Within r²SCAN-D4//ωB97X-D3(BJ), gaseous Mn(OH)(Me-amd)⁻ (quintet, anion of: (N,N'-dimethylacetamidinato)(hydroxo)manganese) is found to have an electronic energy of the septet relative to the quintet of 0.14 eV.